DFT results

The (Zr_Hf–O_i) defect complex in ferroelectric orthorhombic HfO2 (charge +1, spin 1/2, about C1 symmetry, nucleus: O with 2 Hf at 2.04 to 2.15 Å and 1 Zr at 2.18 Å, 2.44 Å from the atom with the most spin) was studied in HSE06 (remark: this charge is never the stable one; the electron may be partly the host's own), where its smallest-magnitude principal value of the ¹⁷O hyperfine tensor equals 2.29 MHz, its ¹⁷O A-tensor eigenvalue of intermediate magnitude equals 2.65 MHz, its ¹⁷O HFC principal value Aii (greatest in magnitude) equals -20.2 MHz and its core spin-polarisation contribution to A_iso(¹⁷O) equals 6.11 MHz.
Pt_Al in alpha-Al2O3 in R-3c (charge +2, spin 1/2, about C1 symmetry, nucleus: O with 3 Al at 1.89 to 2.18 Å and 1 Pt at 1.90 Å, 1.9 Å from the atom with the most spin) was studied in HSE06, where its smallest-magnitude principal value of the ¹⁷O hyperfine tensor equals 25.8 MHz, its ¹⁷O A-tensor eigenvalue of intermediate magnitude equals 27.8 MHz, its ¹⁷O HFC principal value Aii (greatest in magnitude) equals -145 MHz and its core spin-polarisation contribution to A_iso(¹⁷O) equals 48.8 MHz.